Computed values

CrB-type NiB, neutral vacancy on the boron sublattice, 24-atom cell by DFT (PBEsol) → density of states within about 0.4 eV of the Fermi level 0.349 states/eV per atom
InP3 (space group R-3m, no. 166) by DFT (PBE) → density of states within about 0.4 eV of the Fermi level 0.140 states/eV per atom
Au5CuSn6 (space group R-3, no. 148), neutral nitrogen at an interstitial site, 24-atom cell by WC → density of states within about 0.4 eV of the Fermi level 0.364 states/eV per atom
Y2AlSi2 (space group Immm) by DFT (PBEsol) → density of states within about 0.4 eV of the Fermi level 0.431 states/eV per atom
TiPt2S2Se4 (space group P3m1, no. 156), arsenic on the selenium site (site 4 of 4), 25% As by PBE+D3(BJ) → density of states within about 0.4 eV of the Fermi level 0.446 states/eV per atom
ordered W0.5Mo0.5Te2 (space group P21/m, no. 11), neutral vacancy on the tungsten sublattice, 24-atom cell by optB88-vdW → density of states within about 0.4 eV of the Fermi level 0.478 states/eV per atom
ordered Ta0.5Nb0.5SiC2 (space group P3m1, no. 156), neutral vacancy on the carbon sublattice (next to 3 Si and 1 Ta), 32-atom cell by DFT (PBEsol) → density of states within about 0.4 eV of the Fermi level 0.435 states/eV per atom
HfGa2-type TiAl2, molybdenum on the titanium site, 1 in 8 by TPSS → density of states within about 0.4 eV of the Fermi level 0.489 states/eV per atom
ordered VSe0.5Te1.5 (space group P3m1, no. 156), neutral antisite selenium on the tellurium sublattice (site 2 of 3), 24-atom cell by PBE+D3(BJ) → density of states within about 0.4 eV of the Fermi level 0.561 states/eV per atom, spin polarisation near the Fermi level -20.53 %, net spin moment of the cell 6.709 μB, largest spin moment on one atom 0.845 μB
Bi3Se4 (space group R-3m, no. 166), neutral nitrogen at an interstitial site, 28-atom cell by r2SCAN+D3(BJ) → density of states within about 0.4 eV of the Fermi level 0.264 states/eV per atom
NiZnAl4 (space group I422, no. 97), iron on the nickel site, 1 in 4 by r2SCAN meta-GGA → density of states within about 0.4 eV of the Fermi level 0.373 states/eV per atom
PdTeSe (space group P3m1, no. 156) by DFT (PBE) → density of states within about 0.4 eV of the Fermi level 0.408 states/eV per atom
Zr4CN3 (space group P4/mmm), neutral Zr vacancy (site 3 of 3), under +2.4% of biaxial strain in the (001) plane, 32-atom cell by DFT (PBE) → density of states within about 0.4 eV of the Fermi level 0.263 states/eV per atom
TiIn3 (space group Imm2, no. 44) by DFT (PBEsol) → density of states within about 0.4 eV of the Fermi level 0.547 states/eV per atom, Drude plasma energy (mean over directions) 4.164 eV, resistivity times mean free path, ρλ (mean over directions) 18.91 10⁻¹⁶ Ω m², energy of mixing from Ti and In in the P63/mmc structure -80.14 meV/atom
Hf2Zr2CN3 (space group R3m), O substituting for N (next to 3 Hf and 3 Zr), 16.7% O by DFT (PBEsol) → density of states within about 0.4 eV of the Fermi level 0.315 states/eV per atom
PtGeSb2Te5 (space group P3m1, no. 156), tin on the antimony site (site 1 of 2), 25% Sn by rev-vdW-DF2 → density of states within about 0.4 eV of the Fermi level 0.486 states/eV per atom
Pt3Se4Te2 (space group P-3m1, no. 164), neutral native tellurium interstitial, 36-atom cell by PBE+D3(BJ) → density of states within about 0.4 eV of the Fermi level 0.340 states/eV per atom
Ca2Au2Pb (space group P4/mbm, no. 127), arsenic on the lead site, 1 in 6 by revPBE+D3(BJ) → density of states within about 0.4 eV of the Fermi level 0.397 states/eV per atom
ScTaC2 (space group R-3m, no. 166), neutral vacancy on the tantalum sublattice, 28-atom cell by DFT (PBEsol) → density of states within about 0.4 eV of the Fermi level 0.336 states/eV per atom
Ta2W4CN5 (space group Cm, no. 8) by BLYP → density of states within about 0.4 eV of the Fermi level 0.406 states/eV per atom
Ir2NbVO8 (space group Pmmm, no. 47), chlorine on the oxygen site (next to 1 Ir and 2 Nb), 1 in 16 by DFT (PBEsol) → density of states within about 0.4 eV of the Fermi level 0.442 states/eV per atom, spin polarisation near the Fermi level 26.78 %, net spin moment of the cell 1.239 μB, largest spin moment on one atom 0.658 μB
ordered Ba0.5Ca0.5Al4 (space group Cmmm, no. 65), rubidium on the barium site, 1 in 4 by DFT (PBE) → density of states within about 0.4 eV of the Fermi level 0.285 states/eV per atom
AlSb2BiTe5 (space group P3m1, no. 156) by rev-vdW-DF2 (remark: doubtful: the average over energy may be far from the value at the Fermi level itself, and can even change the other way) → density of states within about 0.4 eV of the Fermi level 0.328 states/eV per atom
aurostibite (AuSb2) by DFT (PBE) → density of states within about 0.4 eV of the Fermi level 0.430 states/eV per atom